First-principles data

derived from the RPA on the spins' coupling (on r2SCAN+U's orbitals) run on monoclinic CoK2O2 (P2_1/c) finished: abs(EFM − E(lowest non-FM order)) in the RPA = 122 meV per magnetic atom
derived from the RPA on the spins' coupling (on r2SCAN+U's orbitals) run on rhombohedral MnNi3Mg3O8 (R-3m) finished: abs(EFM − E(lowest non-FM order)) in the RPA = 13 meV per magnetic atom
derived from the RPA on the spins' coupling (on r2SCAN+U's orbitals) run on MnF2 (Fm-3m) finished: abs(EFM − E(lowest non-FM order)) in the RPA = 6.4 meV per magnetic atom